First-principles data

compound & symmetry & system & method & remark & result & expt. \\
\hline
thallium bismuth sulfide & R$\bar{3}$m & at 0.5 GPa & r2SCAN & - & change in volume -1.052 % & - \\
AlP & P42/mnm & +3% biaxial strain in the (100) plane & evGW@r2SCAN & - & calculated band gap 2.52 eV & unstrained AlP (F-43m): band gap 2.45 eV (300 K) \\
HfVS$_2$Se$_2$ & C2/m & - & r2SCAN & doubtful: it includes the strain energy of another functional's geometry & formation energy -1.27 eV per atom & - \\
ZnScGaSeS$_2$Te & P1 & - & MACE-MPA-0+D3(BJ) (machine-learned potential) & - & formation energy -0.90 eV per atom & - \\
AlGa & P$\bar{6}$m2 & in the MgGa lattice & PBEsol+D3(BJ)+SOC & - & density of states within about 0.2 eV of the Fermi level 0.437 states/eV per atom; mean Fermi velocity 14.59 10⁵ m/s & - \\
YSc$_6$AlN$_8$ & Cmmm & - & HSE06 & - & volume 11.3 Å³ per atom & - \\
Pb6CdTe7 & I4/mmm & - & r2SCAN+rVV10 & - & formation energy -0.47 eV per atom & - \\
Ta$_5$Rh & P4/mmm & - & r2SCAN & without LO-TO splitting & highest zone-center phonon 189 cm⁻¹ & - \\
silicon carbide & Imm2 & at 4 GPa & PBEsol on HSE06 bands + SOC & doubtful & hole mobility at 300 K (mean over directions) 789.3 cm²/(V s) & SiC (4H, P63mc) at ambient pressure: hole mobility 115 cm²/(V s) \\
Sr2CaPbTe4 & P2/m & +0.5% uniaxial strain along [001] & BEEF-vdW & without LO-TO splitting & highest zone-center phonon 164 cm⁻¹ & - \\
NbCu3 & I4/mmm & - & PET-OMAD-S (machine-learned potential) & - & elastic constant C44 85.79 GPa; Poisson's ratio (Hill average) 0.385; longitudinal speed of sound in a polycrystal 4.928 km/s; transverse speed of sound in a polycrystal 2.133 km/s; elastic Debye temperature 305.4 K & - \\
Au$_2$GeSSe$_2$ & Cmc2$_1$ & - & HISS & - & volume 29.0 Å³ per atom & - \\